Computed values

- Sn5Ge3O8 (space group P4mm), +1.5% biaxial strain in the (001) plane: HSE06@PBE calculated VBM–CBM gap 0.9 eV
- SnTa2ZrSe8 (space group P2/m), +1% uniaxial strain along [010]: SCAN+rVV10 calculated VBM–CBM gap 0.0 eV
- CrTa2Ba3O9 (space group P-3m1), +2% uniaxial strain along [0001]: HSE06 calculated VBM–CBM gap 0.0 eV
- SnIn2F4 (space group I4/mmm): HSE06 calculated VBM–CBM gap 1.4 eV
- AlB3As4 (space group R3m): HSE06 calculated VBM–CBM gap 0.7 eV
- PtRuGe2Si2 (space group R-3m): PBEsol+DMFT calculated VBM–CBM gap 0.0 eV
- GaRuMn2 (space group P4/mmm), at 4 GPa: r2SCAN calculated VBM–CBM gap 0.0 eV
- Ti12Cu3Ni (space group I4/mmm), -1% uniaxial strain along [110]: HSE06 calculated VBM–CBM gap 0.0 eV
- CsCl-type FeCo, +0.8% uniaxial strain along [001]: rVV10 calculated VBM–CBM gap 0.0 eV [experiment: unstrained FeCo (phase not stated): band gap = 0 eV (metallic, no gap)]
- Mg3Zn2S2Te3 (space group Imm2): r2SCAN calculated VBM–CBM gap 1.9 eV
- Pt2SrO6 (space group P-31m): HSE06 calculated VBM–CBM gap 0.0 eV
- Rh5Fe (space group P4/mmm), at 15 GPa: PBEsol (remark: not the ground state) calculated VBM–CBM gap 0.0 eV
- yttrium selenide fluoride (space group P63/mmc), on the lattice of YSF: HSE06 calculated VBM–CBM gap 2.9 eV
- PdBaP2 (space group Cmcm): TM calculated VBM–CBM gap 0.0 eV
- yttrium orthotantalate (space group Cmc21), +3% uniaxial strain along [001], other dimensions held: HSE06 calculated VBM–CBM gap 5.0 eV [experiment: YTaO4 (phase not stated): optical gap = 5.1 eV (undoped, absorption and luminescence spectra)]
- SnSc2TeSe4 (space group P1): OFR2 calculated VBM–CBM gap 1.0 eV
- Mg2C (space group Fm-3m): optB86b-vdW calculated VBM–CBM gap 0.8 eV
- Ti6N6TeS2 (space group P-31m): AM05 calculated VBM–CBM gap 0.0 eV
- HgIn4Te3 (space group Cmmm): HSE06 calculated VBM–CBM gap 0.0 eV
- Al2PdFe (space group P4/mmm): HSE12s calculated VBM–CBM gap 0.0 eV
- Nb2SrBa3O9 (space group P-3m1), +2.4% uniaxial strain along [11-20]: HSE06 calculated VBM–CBM gap 4.4 eV
- potassium lithium molybdate (space group I-4), on the lattice of KLiCrO4: HSE03 calculated VBM–CBM gap 5.9 eV
- Hg2Cd2S3Se (space group P4/mmm), on the lattice of Pb2Cd2S3Se: HSE06 calculated VBM–CBM gap 0.0 eV
- monostrontium ruthenate (space group I4/mcm), at 1.5 GPa: r2SCAN calculated VBM–CBM gap 0.0 eV [experiment: SrRuO3 (Pnma) at ambient pressure: band gap = 0 eV (a metal, no gap)]